Within HSE06, LaCoIrGe2 (space group #119) is found to have a computed band gap of 0.00 eV.